When BaSrRu2Te2O12 (C2) is calculated with HSE06, the avg. distance from Sr to its 6 NNs is 2.616 Å and the avg. distance from Ba to its 6 NNs is 2.655 Å.
We ran HSE06 on Ba2Sr3CaO6 (C2) and found that its avg. distance from Sr to its 6 NNs is 2.606 Å and its avg. distance from Ba to its 6 NNs is 2.691 Å.
When Ba₃SrSe₃Te (Immm, #71) is calculated with HSE06, the avg. distance from Sr to its 6 NNs is 3.298 Å.
We ran HSE06 on Sr₂HfSe₄ (P2₁/m, #11) and found that its avg. distance from Sr to its 6 NNs is 3.205 Å.